DFT results

1. a-SiO₂ slab with 4.1 surface OH per nm², reaction [C2H3O2]* + MoOCl4 → Cl* + [C2H3O2]MoOCl3 at a full inhibitor layer of acetic acid (bound by AcOH + OH* → C2H3O2* + H2O; 3.4 per nm²), 1.45 nm² supercell, gas pressure 10 Pa: transition-state theory on rev-vdW-DF2//r2SCAN+rVV10 (remark: not checked against measurements; an unconfirmed saddle; one patch of a glass that a learned potential made; the slab has a lower form; with estimated vibrations) log10 of the net turnover frequency in s⁻¹ at 250 °C, neglecting competing reactions -9.1, log10 of the net turnover frequency in s⁻¹ at 400 °C, neglecting competing reactions -7.3, log10 of the net turnover frequency in s⁻¹ at 550 °C, neglecting competing reactions -6.2
2. RuSi (Pm-3m), Co on Si's site: r²SCAN ΔV_rel, 216-site supercell -1.2 Å³, shortest defect–Ru distance 2.58 Å, net atomic charge of the Co defect atom from Bader analysis 0.41 e, m_loc(Co defect), sign relative to the total moment of the cell 1.97 μB
3. C₂H₄ on Si-terminated NbSi₂(101̄2): detailed balance with unit sticking on optB88-vdW//rev-vdW-DF2 (remark: the same calculation in rev-vdW-DF2 missed its lab check on binding energies) base-10 logarithm of the desorption rate constant in s⁻¹ at 200 °C 6.0, base-10 logarithm of the desorption rate constant in s⁻¹ at 300 °C 7.9, base-10 logarithm of the desorption rate constant in s⁻¹ at 400 °C 9.3
4. α-GeTe (R3m), interstitial K, in the growth that favours it most, with chemical potentials relative to the elements of -2.15 eV for K: r2SCAN+rVV10 with HSE06 band edges (remark: a lower state may be missing; the guest may have taken a host atom's site; not checked against measurements) formation energy in the +1 charge state with the Fermi level at the valence band maximum 2.60 eV